Relaxed structures from a DFT study of Re on B's site in Al7BN8 (Cm)

They can include metastable forms and reference structures, such as a clean host or a free molecule. Learned potentials proposed many of the starting structures, and made any amorphous part.

A periodic cell (Al42B5N48Re, charge +2, net moment 2 μB), relaxed in HSE06:
96
Lattice="9.7657 0 0.0055 4.8829 -9.1373 0.0027 -0.0177 0 -10.5579" pbc="T T T"
Al 4.998 -6.079 -10.547
N 12.898 -6.094 -10.54
Al 9.881 -3.06 -10.544
N 8.015 -3.044 -10.542
N 3.119 -0.001 -10.517
Al 5.007 -0.001 -10.55
Al 7.342 -7.586 -9.764
Al 2.459 -1.553 -9.766
N 10.387 -7.585 -9.673
Al 12.26 -7.589 -9.686
Al 2.48 -4.625 -9.653
Al 7.364 -4.514 -9.65
N 5.504 -1.554 -9.676
Al 7.376 -1.55 -9.689
N 5.478 -7.635 -9.633
N 10.367 -4.596 -9.626
N 5.485 -4.543 -9.629
N 10.361 -1.504 -9.631
Al 4.876 -7.569 -7.882
N 8.005 -7.505 -7.932
Al 9.958 -7.536 -7.904
Al 4.942 -4.597 -7.862
Al 9.825 -4.543 -7.859
N 3.122 -1.633 -7.934
Al 5.075 -1.603 -7.907
Al 9.758 -1.571 -7.879
N 12.734 -7.503 -7.8
N 3.031 -4.757 -7.798
N 7.914 -4.382 -7.795
N 7.849 -1.635 -7.803
N 5.533 -6.107 -6.997
N 10.599 -6.056 -6.993
B 12.215 -6.083 -6.986
Al 7.357 -5.961 -6.965
Al 2.474 -3.177 -6.969
N 5.716 -3.082 -6.997
B 7.333 -3.053 -6.988
N 10.416 -3.031 -6.994
N 0.712 -0.002 -7.01
Re 2.697 0 -7.022
N 5.371 0 -6.992
Al 7.321 0 -6.977
N 12.746 -6.094 -5.407
N 7.863 -3.045 -5.41
Al 4.873 -6.093 -5.274
N 8.007 -6.099 -5.257
N 3.124 -3.039 -5.26
Al 9.756 -3.045 -5.271
N 7.955 -0.001 -5.254
Al 9.893 -6.08 -5.243
Al 5.01 -3.059 -5.246
Al 0.056 -0.001 -5.206
Al 4.975 -0.001 -5.167
N 3.042 -0.001 -5.14
Al 2.497 -4.551 -4.36
N 5.498 -4.604 -4.361
Al 7.379 -4.588 -4.358
N 10.381 -4.534 -4.358
N 5.482 -7.595 -4.347
N 10.394 -7.609 -4.332
Al 12.267 -7.627 -4.342
Al 7.349 -7.504 -4.252
Al 2.465 -1.635 -4.255
N 5.511 -1.53 -4.335
Al 7.384 -1.512 -4.344
N 10.365 -1.544 -4.344
Al 4.95 -7.625 -2.556
Al 9.854 -7.59 -2.553
Al 4.964 -4.563 -2.581
Al 9.846 -4.575 -2.578
Al 4.971 -1.548 -2.556
Al 9.834 -1.514 -2.553
N 12.807 -7.748 -2.509
N 7.933 -7.463 -2.471
N 7.927 -4.697 -2.527
N 3.045 -4.441 -2.529
N 3.05 -1.675 -2.473
N 7.925 -1.39 -2.512
N 5.72 -6.09 -1.736
B 7.349 -6.063 -1.715
N 10.441 -6.077 -1.714
Al 12.276 -6.088 -1.705
B 2.467 -3.076 -1.718
N 5.558 -3.06 -1.717
Al 7.393 -3.05 -1.707
N 10.602 -3.048 -1.733
N 0.677 0 -1.713
Al 2.512 -0.001 -1.704
N 5.714 0 -1.743
B 7.346 -0.001 -1.728
N 7.87 -6.05 -0.151
N 2.987 -3.089 -0.153
N 7.875 -0.001 -0.14
Al 9.772 -6.075 -0.013
Al 4.889 -3.064 -0.016
Al 0.001 -0.001 -0.008

A periodic cell (Al42B5N48Re, charge -1, net moment 1 μB), relaxed in HSE06 with forces of up to 0.15 eV/Å left:
96
Lattice="9.7657 0 0.0055 4.8829 -9.1373 0.0027 -0.0177 0 -10.5579" pbc="T T T"
Al 4.997 -6.081 -10.535
N 12.892 -6.087 -10.536
N 8.008 -3.053 -10.54
Al 9.875 -3.063 -10.538
N 3.119 -0.001 -10.533
Al 5.004 0.001 -10.538
Al 7.353 -7.597 -9.691
N 10.412 -7.59 -9.676
Al 12.272 -7.588 -9.658
Al 2.458 -1.557 -9.734
N 5.537 -1.547 -9.692
Al 7.393 -1.549 -9.668
N 5.471 -7.63 -9.636
Al 2.478 -4.61 -9.64
N 10.357 -4.604 -9.622
N 5.472 -4.535 -9.626
Al 7.357 -4.525 -9.631
N 10.347 -1.513 -9.643
N 3.177 -1.873 -8.075
N 8.05 -7.317 -8.01
Al 9.877 -7.551 -7.902
Al 5.009 -1.61 -7.922
Al 4.93 -7.623 -7.842
N 12.757 -7.506 -7.795
N 3.022 -4.798 -7.789
Al 4.932 -4.59 -7.849
Al 9.807 -4.565 -7.846
N 7.899 -4.359 -7.781
N 7.869 -1.645 -7.803
Al 9.803 -1.533 -7.85
Re 2.918 -0.075 -7.066
N 5.527 -6.096 -6.991
N 10.611 -6.077 -6.996
B 12.219 -6.106 -7.006
Al 7.364 -5.994 -6.973
Al 2.472 -3.177 -7
N 5.728 -3.073 -7
N 10.406 -3.055 -6.994
B 7.334 -3.043 -7.009
N 0.667 -0.018 -7.011
N 5.411 -0.013 -7.006
Al 7.327 -0.008 -6.974
N 12.751 -6.093 -5.394
N 7.868 -3.032 -5.397
Al 4.99 -9.133 -5.255
Al 4.873 -6.088 -5.277
Al 9.887 -6.093 -5.256
N 3.112 -3.034 -5.264
Al 5.001 -3.031 -5.264
Al 9.757 -3.041 -5.275
Al 9.76 -9.128 -5.187
N 12.855 -9.134 -5.241
N 8.004 -6.074 -5.24
N 7.931 -9.11 -4.925
Al 12.271 -7.633 -4.351
N 5.491 -4.583 -4.363
Al 7.375 -4.572 -4.364
Al 2.493 -4.546 -4.374
N 10.379 -4.541 -4.36
Al 7.384 -1.495 -4.352
N 5.463 -7.575 -4.337
N 10.408 -7.606 -4.337
Al 7.346 -7.521 -4.268
Al 2.463 -1.585 -4.273
N 10.349 -1.551 -4.337
N 5.519 -1.518 -4.341
Al 4.947 -7.619 -2.561
Al 9.836 -7.586 -2.572
Al 4.955 -4.559 -2.586
Al 9.836 -4.572 -2.585
Al 4.956 -1.542 -2.574
Al 9.831 -1.511 -2.561
N 12.801 -7.748 -2.499
N 7.916 -7.419 -2.452
N 7.921 -4.671 -2.529
N 3.039 -4.457 -2.542
N 3.035 -1.698 -2.465
N 7.919 -1.382 -2.502
N 5.557 -9.134 -1.716
Al 7.396 -9.127 -1.711
N 10.586 -9.132 -1.742
B 12.226 -9.133 -1.717
N 5.703 -6.079 -1.731
B 7.353 -6.074 -1.697
N 10.43 -6.075 -1.712
Al 12.268 -6.09 -1.7
B 2.47 -3.063 -1.715
N 5.546 -3.054 -1.717
N 10.586 -3.052 -1.734
Al 7.383 -3.041 -1.702
N 7.856 -6.05 -0.158
N 2.973 -3.094 -0.188
N 12.771 -9.135 -0.136
Al 4.897 -9.136 0.003
Al 9.759 -6.094 0
Al 4.875 -3.045 -0.005

A periodic cell (Al42B5N48Re, charge -2, net moment 2 μB), relaxed in HSE06:
96
Lattice="9.7657 0 0.0055 4.8829 -9.1373 0.0027 -0.0177 0 -10.5579" pbc="T T T"
Al 4.846 -3.035 -10.552
Al 4.996 -6.076 -10.535
Al 9.73 -6.101 -10.55
N 12.89 -6.081 -10.529
N 8.007 -3.056 -10.533
Al 9.879 -3.062 -10.533
Al 5.003 0 -10.536
Al 7.356 -7.611 -9.697
N 10.423 -7.594 -9.682
Al 12.276 -7.588 -9.653
Al 2.472 -1.529 -9.704
N 5.542 -1.542 -9.685
Al 7.394 -1.549 -9.656
N 5.468 -7.627 -9.646
Al 2.477 -4.598 -9.625
N 10.352 -4.606 -9.62
N 5.469 -4.531 -9.622
Al 7.358 -4.538 -9.623
N 10.351 -1.511 -9.644
N 8.072 -7.19 -8.084
N 3.193 -1.964 -8.099
Al 9.862 -7.55 -7.908
Al 4.978 -1.589 -7.911
Al 4.938 -7.614 -7.846
N 12.766 -7.503 -7.797
N 3.013 -4.811 -7.774
Al 4.918 -4.567 -7.844
Al 9.802 -4.571 -7.841
N 7.895 -4.331 -7.773
N 7.883 -1.637 -7.8
Al 9.822 -1.525 -7.844
Re 2.946 -0.01 -7.099
N 5.523 -6.079 -6.992
N 10.615 -6.082 -6.994
B 12.22 -6.111 -7.008
Al 7.36 -5.971 -6.978
Al 2.477 -3.168 -6.981
N 5.733 -3.056 -6.997
N 10.406 -3.059 -6.99
B 7.336 -3.027 -7.011
N 0.661 -0.001 -7.017
N 5.442 0.001 -7.01
Al 7.336 -0.002 -6.973
N 12.752 -6.108 -5.385
N 7.87 -3.031 -5.39
Al 4.872 -6.09 -5.277
Al 9.883 -6.107 -5.262
Al 5 -3.03 -5.265
Al 9.756 -3.048 -5.275
Al 0.124 0 -5.264
N 8.001 -6.066 -5.242
N 3.118 -3.072 -5.245
Al 4.849 -0.001 -5.208
N 7.983 -0.001 -5.239
N 7.933 -9.136 -4.844
Al 12.267 -7.644 -4.35
Al 2.49 -4.568 -4.365
N 5.492 -4.585 -4.361
Al 7.372 -4.569 -4.363
N 10.375 -4.553 -4.358
Al 7.384 -1.495 -4.353
N 5.464 -7.575 -4.339
N 10.405 -7.617 -4.339
Al 7.35 -7.529 -4.283
Al 2.468 -1.607 -4.289
N 10.348 -1.562 -4.337
N 5.523 -1.521 -4.342
Al 4.947 -7.62 -2.566
Al 9.828 -7.592 -2.577
Al 4.95 -4.559 -2.584
Al 9.832 -4.579 -2.582
Al 4.945 -1.546 -2.58
Al 9.832 -1.518 -2.563
N 12.799 -7.753 -2.496
N 7.909 -7.408 -2.462
N 7.919 -4.663 -2.533
N 3.037 -4.475 -2.535
N 3.026 -1.728 -2.466
N 7.919 -1.385 -2.498
N 5.697 -6.079 -1.734
B 7.351 -6.076 -1.702
N 10.425 -6.082 -1.708
Al 12.263 -6.097 -1.691
B 2.469 -3.066 -1.707
N 5.541 -3.054 -1.711
N 10.579 -3.059 -1.732
Al 7.38 -3.041 -1.694
N 0.673 0 -1.726
Al 2.515 0 -1.746
N 5.702 0 -1.746
B 7.342 0 -1.718
N 7.847 -6.048 -0.18
N 2.964 -3.091 -0.188
N 7.893 0 -0.139
Al 0.019 0 -0.002
N 3.142 0 -0.015

A periodic cell (Al42B5N48Re, charge -3, net moment 1 μB), relaxed in HSE06 with forces of up to 0.10 eV/Å left:
96
Lattice="9.7657 0 0.0055 4.8829 -9.1373 0.0027 -0.0177 0 -10.5579" pbc="T T T"
Al 4.972 -6.066 -10.536
N 12.867 -6.108 -10.523
Al 9.855 -3.072 -10.533
N 7.984 -3.029 -10.526
N 5.483 -7.622 -9.659
Al 7.371 -7.587 -9.743
N 10.4 -7.594 -9.683
Al 12.26 -7.607 -9.653
Al 2.488 -1.551 -9.746
N 5.517 -1.543 -9.686
Al 7.377 -1.53 -9.656
N 10.366 -1.516 -9.657
Al 2.464 -4.633 -9.614
N 10.343 -4.615 -9.619
N 5.46 -4.523 -9.622
Al 7.347 -4.504 -9.612
N 8.041 -7.299 -8.02
N 3.16 -1.841 -8.025
Al 4.926 -7.604 -7.87
Al 9.875 -7.543 -7.901
Al 4.993 -1.595 -7.904
Al 9.809 -1.534 -7.868
N 12.76 -7.503 -7.796
N 3.019 -4.794 -7.77
Al 4.925 -4.575 -7.846
Al 9.807 -4.564 -7.842
N 7.9 -4.345 -7.767
N 7.877 -1.634 -7.8
N 0.672 0 -7.064
N 5.53 -6.087 -6.999
N 10.616 -6.069 -6.999
B 12.228 -6.101 -6.992
Al 7.372 -5.989 -6.958
Al 2.489 -3.149 -6.962
N 5.733 -3.069 -7.002
N 10.413 -3.051 -6.997
B 7.344 -3.036 -6.994
Re 2.872 -0.002 -7.027
N 5.416 -0.001 -7.047
Al 7.308 -0.001 -6.96
N 12.772 -6.108 -5.393
N 7.887 -3.03 -5.397
Al 4.896 -6.101 -5.271
Al 9.889 -6.102 -5.259
Al 5.006 -3.035 -5.262
Al 9.778 -3.038 -5.269
Al 0.158 0 -5.29
N 8.014 0 -5.256
N 8.011 -6.049 -5.227
N 3.127 -3.088 -5.23
Al 4.672 -0.001 -5.192
Al 12.264 -7.655 -4.359
N 5.518 -7.595 -4.359
N 10.427 -7.608 -4.386
N 5.494 -4.592 -4.359
N 10.377 -4.546 -4.355
N 5.545 -1.529 -4.389
Al 7.381 -1.483 -4.361
N 10.401 -1.543 -4.356
Al 7.422 -7.58 -4.275
Al 2.492 -4.575 -4.342
Al 7.374 -4.563 -4.34
Al 2.538 -1.559 -4.277
N 3.422 -0.001 -3.731
Al 9.707 -7.663 -2.654
Al 4.824 -1.474 -2.657
Al 5 -7.608 -2.572
Al 9.808 -4.609 -2.578
Al 4.926 -4.529 -2.58
Al 9.883 -1.53 -2.569
N 12.832 -7.771 -2.511
N 3.02 -4.552 -2.519
N 7.902 -4.585 -2.516
N 7.951 -1.367 -2.514
N 7.834 -7.206 -2.39
N 2.951 -1.932 -2.394
Al 2.583 0 -1.917
N 5.726 0 -1.76
B 7.349 0 -1.755
Al 12.238 -6.158 -1.701
N 10.4 -6.137 -1.74
N 5.658 -6.027 -1.714
B 7.324 -5.992 -1.684
B 2.441 -3.146 -1.687
N 10.542 -3.111 -1.711
N 5.517 -2.999 -1.743
Al 7.355 -2.98 -1.704
N 0.713 0 -1.748
N 7.846 -5.993 -0.123
N 2.963 -3.145 -0.126
N 3.135 0 -0.055
N 7.909 0 -0.127
Al 9.745 -6.102 -0.024
Al 4.862 -3.036 -0.027
Al 0.045 0 -0.032
Al 5.019 0 -0.018

A periodic cell (Al42B5N48Re, charge -4, net moment 2 μB), relaxed in HSE06:
96
Lattice="9.7657 0 0.0055 4.8829 -9.1373 0.0027 -0.0177 0 -10.5579" pbc="T T T"
Al 4.966 -6.061 -10.536
N 12.86 -6.107 -10.521
Al 9.849 -3.077 -10.533
N 7.978 -3.031 -10.524
Al 7.373 -7.59 -9.763
Al 2.491 -1.548 -9.767
N 5.481 -7.62 -9.66
N 10.406 -7.601 -9.683
Al 12.262 -7.608 -9.65
N 5.523 -1.537 -9.686
Al 7.379 -1.529 -9.653
N 10.364 -1.517 -9.658
Al 2.461 -4.627 -9.616
N 10.337 -4.619 -9.618
N 5.455 -4.519 -9.621
Al 7.344 -4.511 -9.613
N 8.048 -7.324 -8.075
N 3.165 -1.815 -8.079
Al 4.918 -7.601 -7.869
Al 9.863 -7.555 -7.905
Al 4.98 -1.584 -7.907
Al 9.802 -1.536 -7.868
N 12.754 -7.504 -7.794
N 3.016 -4.782 -7.773
Al 4.924 -4.574 -7.842
Al 9.807 -4.566 -7.839
N 7.898 -4.356 -7.77
N 7.872 -1.632 -7.798
N 0.629 0 -7.055
N 5.535 -6.09 -7.003
N 10.611 -6.073 -7.003
B 12.225 -6.093 -6.989
Al 7.387 -6.038 -6.968
Al 2.504 -3.1 -6.971
N 5.728 -3.065 -7.007
B 7.341 -3.045 -6.99
N 10.418 -3.048 -7.001
N 5.396 -0.001 -7.019
Al 7.307 -0.001 -6.94
Re 2.787 -0.001 -6.804
N 12.776 -6.104 -5.402
N 7.892 -3.033 -5.407
Al 4.9 -6.099 -5.268
Al 9.89 -6.106 -5.257
Al 5.007 -3.032 -5.261
Al 9.783 -3.039 -5.266
Al 0.191 0 -5.271
N 8.021 -6.034 -5.236
N 3.137 -3.104 -5.239
N 8.022 0 -5.245
Al 4.722 -0.001 -5.131
Al 7.443 -7.667 -4.385
N 10.46 -7.591 -4.376
N 5.495 -4.588 -4.36
N 10.378 -4.549 -4.357
Al 2.56 -1.472 -4.386
N 5.578 -1.546 -4.38
Al 7.408 -1.488 -4.351
Al 12.291 -7.65 -4.348
N 5.498 -7.581 -4.344
Al 2.49 -4.568 -4.35
Al 7.372 -4.569 -4.347
N 10.381 -1.557 -4.341
N 3.553 -0.001 -3.596
Al 9.669 -7.689 -2.668
Al 4.786 -1.449 -2.671
Al 5.018 -7.598 -2.566
Al 9.798 -4.62 -2.582
Al 4.915 -4.518 -2.584
Al 9.901 -1.54 -2.564
N 12.846 -7.772 -2.497
N 3.012 -4.565 -2.526
N 7.894 -4.572 -2.523
N 7.965 -1.367 -2.501
N 7.8 -7.193 -2.413
N 2.918 -1.946 -2.417
Al 2.582 0 -1.917
N 5.755 -0.001 -1.758
B 7.355 0 -1.753
Al 12.228 -6.166 -1.704
N 10.387 -6.149 -1.741
N 5.645 -6.009 -1.709
B 7.31 -5.985 -1.704
B 2.427 -3.153 -1.706
N 10.529 -3.128 -1.706
N 5.504 -2.987 -1.744
Al 7.345 -2.971 -1.706
N 0.714 0 -1.741
N 7.838 -5.99 -0.14
N 2.955 -3.148 -0.143
N 3.146 0 -0.069
N 7.917 0 -0.112
Al 9.737 -6.109 -0.026
Al 4.854 -3.029 -0.029
Al 0.044 0 -0.031
Al 5.032 -0.001 -0.033

A periodic cell (Al42B5N48Re, net moment 2 μB), relaxed in HSE06:
96
Lattice="9.7657 0 0.0055 4.8829 -9.1373 0.0027 -0.0177 0 -10.5579" pbc="T T T"
Al 4.878 -9.134 -10.546
N 8.002 -9.135 -10.507
Al 9.888 -9.136 -10.532
Al 5.002 -6.084 -10.528
N 12.897 -6.09 -10.526
N 8.01 -3.052 -10.531
Al 9.876 -3.065 -10.535
Al 2.454 -1.561 -9.753
Al 7.358 -7.592 -9.671
N 10.404 -7.588 -9.666
Al 12.269 -7.589 -9.656
N 5.529 -1.554 -9.686
Al 7.391 -1.548 -9.673
N 5.478 -7.632 -9.622
Al 2.48 -4.616 -9.636
N 10.362 -4.602 -9.615
N 5.476 -4.537 -9.617
Al 7.36 -4.523 -9.625
N 10.348 -1.515 -9.633
N 3.164 -1.822 -8.036
Al 9.897 -7.532 -7.898
N 8.039 -7.373 -7.935
Al 5.058 -1.63 -7.919
Al 9.775 -1.546 -7.853
Al 4.914 -7.618 -7.844
N 12.744 -7.507 -7.786
N 3.024 -4.789 -7.783
Al 4.934 -4.604 -7.843
Al 9.812 -4.557 -7.841
N 7.903 -4.364 -7.773
N 7.845 -1.639 -7.795
Re 2.834 -0.128 -7.097
N 5.527 -6.106 -6.982
N 10.609 -6.068 -6.983
B 12.217 -6.098 -6.986
Al 7.361 -5.984 -6.954
Al 2.471 -3.187 -6.974
N 5.724 -3.087 -6.987
B 7.334 -3.053 -6.988
N 10.408 -3.048 -6.989
N 0.672 -0.027 -7.013
N 5.351 -0.014 -6.995
Al 7.314 -0.002 -6.966
N 12.749 -6.087 -5.388
N 7.867 -3.032 -5.391
Al 4.873 -6.088 -5.266
N 3.119 -3.03 -5.253
Al 9.76 -3.036 -5.265
Al 4.977 -9.134 -5.243
Al 9.786 -9.127 -5.154
N 12.844 -9.132 -5.24
N 8.008 -6.07 -5.229
Al 9.89 -6.082 -5.239
Al 5.003 -3.041 -5.245
N 7.933 -9.079 -5.009
N 5.494 -4.588 -4.352
Al 2.495 -4.539 -4.358
N 5.464 -7.581 -4.332
N 10.409 -7.601 -4.324
Al 12.274 -7.627 -4.338
Al 7.346 -7.51 -4.259
Al 7.377 -4.574 -4.349
N 10.381 -4.532 -4.349
Al 2.475 -1.567 -4.284
N 5.516 -1.519 -4.33
Al 7.385 -1.495 -4.34
N 10.36 -1.54 -4.335
Al 4.95 -7.621 -2.551
Al 9.845 -7.583 -2.555
Al 4.96 -4.561 -2.575
Al 9.842 -4.571 -2.573
Al 4.96 -1.543 -2.558
Al 9.84 -1.508 -2.553
N 12.805 -7.747 -2.493
N 7.926 -4.679 -2.514
N 3.044 -4.449 -2.528
N 3.04 -1.679 -2.469
N 7.926 -1.383 -2.497
N 7.923 -7.431 -2.448
N 5.561 -9.132 -1.703
Al 7.398 -9.123 -1.694
N 10.591 -9.132 -1.732
B 12.231 -9.132 -1.713
N 5.712 -6.082 -1.722
B 7.354 -6.072 -1.691
N 10.437 -6.073 -1.702
Al 12.274 -6.088 -1.691
B 2.47 -3.065 -1.717
N 5.553 -3.055 -1.711
Al 7.389 -3.043 -1.695
N 10.594 -3.048 -1.727
N 2.979 -3.093 -0.175
N 12.768 -9.135 -0.128
N 7.861 -6.054 -0.136
Al 9.762 -6.087 0.004
Al 4.88 -3.057 -0.007

A periodic cell (Al42B5N48Re), relaxed in HSE06 with forces of up to 0.40 eV/Å left:
96
Lattice="9.7657 0 0.0055 4.8829 -9.1373 0.0027 -0.0177 0 -10.5579" pbc="T T T"
Al -0.009 -0.002 -10.55
Al 9.887 -9.136 -10.532
Al 4.993 -6.08 -10.532
N 12.892 -6.088 -10.529
Al 9.877 -3.06 -10.53
N 8.009 -3.05 -10.534
N 3.113 -0.001 -10.502
Al 7.34 -7.582 -9.714
N 10.41 -7.589 -9.672
Al 12.273 -7.59 -9.659
Al 2.457 -1.56 -9.719
N 5.524 -1.548 -9.677
Al 7.387 -1.548 -9.664
N 5.469 -7.631 -9.63
Al 2.477 -4.615 -9.637
N 10.36 -4.601 -9.617
N 5.478 -4.538 -9.621
Al 7.36 -4.521 -9.633
N 10.351 -1.509 -9.627
N 8.042 -7.394 -7.985
N 3.159 -1.747 -7.992
Al 9.912 -7.533 -7.9
Al 5.028 -1.603 -7.904
Al 4.915 -7.61 -7.842
N 12.749 -7.497 -7.789
N 3.024 -4.769 -7.786
Al 4.935 -4.59 -7.847
Al 9.819 -4.547 -7.842
N 7.907 -4.37 -7.781
N 7.86 -1.641 -7.794
Al 9.794 -1.527 -7.841
N 10.274 -9.136 -6.989
N 5.528 -6.095 -6.988
N 10.61 -6.06 -6.987
B 12.219 -6.088 -6.992
Al 7.357 -5.984 -6.977
Al 2.474 -3.153 -6.983
N 5.724 -3.077 -6.99
B 7.334 -3.051 -6.995
N 10.41 -3.039 -6.985
N 0.673 -0.001 -6.999
Re 2.891 -0.012 -7.009
Al 7.325 -0.001 -6.97
N 12.75 -6.094 -5.391
N 7.866 -3.047 -5.396
Al 4.875 -6.095 -5.269
N 3.117 -3.036 -5.253
Al 9.756 -3.045 -5.266
Al 9.794 -9.136 -5.165
N 8.001 -6.099 -5.248
Al 9.888 -6.093 -5.246
Al 5.005 -3.046 -5.246
Al 0.091 0.001 -5.244
N 7.964 0.001 -5.242
N 7.93 -9.133 -5
N 5.494 -4.596 -4.354
Al 7.377 -4.588 -4.357
Al 2.495 -4.547 -4.364
N 10.379 -4.543 -4.353
N 5.466 -7.586 -4.329
N 10.404 -7.609 -4.326
Al 12.271 -7.635 -4.339
Al 7.34 -7.53 -4.254
Al 2.459 -1.603 -4.259
N 10.349 -1.552 -4.329
N 5.522 -1.527 -4.332
Al 7.389 -1.504 -4.345
Al 4.945 -7.626 -2.551
Al 9.846 -7.59 -2.557
Al 4.96 -4.563 -2.577
Al 9.84 -4.575 -2.576
Al 4.962 -1.547 -2.562
N 12.8 -7.75 -2.492
N 7.922 -7.446 -2.452
N 7.923 -4.688 -2.522
N 3.042 -4.451 -2.526
N 3.04 -1.688 -2.459
Al 9.829 -1.514 -2.55
N 7.919 -1.388 -2.498
N 5.709 -6.087 -1.725
B 7.352 -6.078 -1.701
N 10.433 -6.077 -1.705
Al 12.269 -6.089 -1.693
B 2.469 -3.068 -1.706
N 5.551 -3.058 -1.708
N 10.592 -3.051 -1.723
Al 7.387 -3.047 -1.699
N 0.675 -0.001 -1.707
Al 2.512 -0.001 -1.689
N 5.705 0.001 -1.736
B 7.345 0 -1.715
N 7.862 -6.051 -0.151
N 2.979 -3.09 -0.161
N 7.883 0 -0.132
Al 9.766 -6.088 0.003
Al 4.883 -3.051 -0.001

A periodic cell (Al42B5N48Re, charge -4), relaxed in HSE06:
96
Lattice="9.7657 0 0.0055 4.8829 -9.1373 0.0027 -0.0177 0 -10.5579" pbc="T T T"
Al 4.961 -6.063 -10.537
N 12.855 -6.107 -10.52
Al 9.844 -3.075 -10.533
N 7.973 -3.03 -10.523
Al 2.48 -1.557 -9.751
N 5.476 -7.618 -9.661
Al 7.363 -7.582 -9.748
N 10.394 -7.596 -9.678
N 5.511 -1.541 -9.681
N 10.359 -1.519 -9.659
Al 12.254 -7.607 -9.647
Al 2.457 -4.628 -9.609
N 10.334 -4.617 -9.617
N 5.451 -4.52 -9.621
Al 7.339 -4.508 -9.607
Al 7.371 -1.53 -9.65
N 8.03 -7.319 -8.028
N 3.149 -1.821 -8.034
Al 4.924 -7.603 -7.866
Al 9.862 -7.55 -7.892
Al 4.98 -1.59 -7.895
Al 9.808 -1.534 -7.863
N 12.754 -7.498 -7.796
N 3.011 -4.785 -7.768
Al 4.916 -4.572 -7.841
Al 9.798 -4.567 -7.838
N 7.891 -4.353 -7.766
N 7.872 -1.64 -7.799
N 5.522 -9.136 -7.077
N 5.524 -6.083 -7
N 10.611 -6.071 -7
B 12.226 -6.096 -6.991
Al 7.368 -6.021 -6.953
Al 2.485 -3.117 -6.956
N 5.729 -3.068 -7.003
N 10.407 -3.055 -6.998
B 7.341 -3.042 -6.993
N 5.421 -0.001 -7.042
Al 7.315 -0.001 -6.952
Re 2.924 -0.003 -6.886
N 12.776 -6.106 -5.395
N 7.891 -3.032 -5.399
Al 4.898 -6.102 -5.267
Al 9.892 -6.103 -5.255
Al 5.009 -3.034 -5.259
Al 9.781 -3.037 -5.265
Al 0.186 0 -5.305
N 8.022 0 -5.253
N 8.025 -6.025 -5.231
N 3.14 -3.112 -5.234
Al 4.728 -0.001 -5.147
Al 7.449 -7.671 -4.422
Al 12.29 -7.652 -4.352
N 5.512 -7.593 -4.36
N 10.46 -7.592 -4.377
N 5.496 -4.592 -4.356
N 10.38 -4.546 -4.353
Al 2.565 -1.467 -4.428
N 5.578 -1.545 -4.381
Al 7.407 -1.485 -4.355
N 10.394 -1.544 -4.358
Al 2.491 -4.57 -4.34
Al 7.373 -4.569 -4.338
N 3.529 -0.001 -3.629
Al 9.668 -7.686 -2.671
Al 4.784 -1.453 -2.675
Al 5.026 -7.603 -2.577
Al 9.8 -4.618 -2.579
Al 4.918 -4.52 -2.583
Al 9.91 -1.535 -2.574
N 12.847 -7.772 -2.501
N 3.014 -4.561 -2.517
N 7.896 -4.577 -2.514
N 7.966 -1.367 -2.504
N 7.806 -7.2 -2.406
N 2.922 -1.938 -2.41
Al 2.581 0 -1.92
N 5.742 -0.001 -1.757
B 7.353 0 -1.752
Al 12.229 -6.167 -1.703
N 10.388 -6.148 -1.743
N 5.647 -6.014 -1.711
B 7.312 -5.992 -1.699
B 2.429 -3.146 -1.701
N 10.53 -3.123 -1.707
N 5.505 -2.989 -1.747
Al 7.346 -2.971 -1.705
N 0.713 0 -1.741
N 7.842 -5.993 -0.124
N 2.959 -3.146 -0.128
N 7.909 0 -0.113
Al 9.739 -6.107 -0.028
Al 4.857 -3.031 -0.031
Al 0.041 0 -0.031
N 3.133 0 -0.045
Al 5.021 -0.001 -0.026
